Computed values

When nitrogen trapped by the nickel vacancy in NiAl (space group #221) (N neighboring 1 Ni and 4 Al, vacancy creation included, reference states: N2(g) for added N, elemental nickel for removed Ni) is calculated with PBEsol on rescaled r2SCAN geometries (remark: not checked against measurements), the dissolution energy neglecting zero-point vibrations is 1.49 eV and the ΔE_sol (with r2SCAN ZPE correction) is 1.51 eV.
When a free-standing (101) slab of polar orthorhombic (Pca21) ZrO2 with 12 cation layers (c-axis polarization, per 37 Å² cell: 1 extra F⁻ on the positive side, 1 F in place of O on the negative side) is calculated with r2SCAN+rVV10 (remark: not checked against measurements), the interlayer relaxation between cation layers 1 and 2 relative to the bulk (numbered from the positive polar surface) is -8.4 %, the interlayer relaxation between cation layers 2 and 3 relative to the bulk (numbered from the positive polar surface) is 0.4 %, the interlayer relaxation between cation layers 3 and 4 relative to the bulk (numbered from the positive polar surface) is 0.3 %, the interlayer relaxation between cation layers 4 and 5 relative to the bulk (numbered from the positive polar surface) is -0.3 %, the interlayer relaxation between cation layers 5 and 6 relative to the bulk (numbered from the positive polar surface) is -0.4 % and the interlayer relaxation between cation layers 6 and 7 relative to the bulk (numbered from the positive polar surface) is 0.1 %.